Computed values

Task: estimate the DFT-PBEsol result for GaIn2N3 [No. 164].
Answer: mass density 8.198 g/cm3, mean nearest-neighbour distance 2.235 Å, a 3.190 Å, lattice parameter c 7.846 Å and mean In-site bond distance (CN = 6) 2.303 Å

Q: What does DFT-PBE give for bcc metallic silver?
A: The ⟨vF⟩ is 13.61 10⁵ m/s and the energy relative to fcc is 33.54 meV per atom.